Computed values

With rev-vdW-DF2//r2SCAN+rVV10, we obtain for the etch step (*O)3SiF + H2O(g) → (*O)2SiF(OH) + *OH (H2O breaking the Si-O back bond) on amorphous SiO2 surface bearing 4.1 OH per square nanometre (initial bond lengths at one Si site: Si–F 1.59 Å, Si–O 1.60, 1.63, 1.63 Å, cell area 1.45 nm²) (remark: not checked against measurements; one patch of a glass that a learned potential made; one site of one small amorphous model; the reference surface relaxed to a lower form; the surface is metastable, as it has a lower form) an adsorption energy E_ads prior to reaction, with negative values for exothermic adsorption of -0.69 eV, a reaction energy relative to the separated reactants of -1.12 eV and an energy change of reaction from isolated reactants to product, best site found of -1.17 eV. With HSE06 on r2SCAN geometries, we obtain for an O atom (bonded to 1 In and 2 Zn; to 1 In and 3 Zn without the defect; 3.24 Å from the defect) at an O vacancy (charge +2; the missing O was bonded to 2 Ga and 1 Zn; nearest metals Zn at 1.6 Å, Ga at 2.3 Å, Ga at 2.3 Å, Ga at 2.6 Å and Ga at 3.2 Å) in InGaZnO4 (amorphous) (remark: such values missed their lab check; a learned potential made the glass) a ¹⁷O NMR quadrupolar coupling parameter C_Q of 4.74 MHz.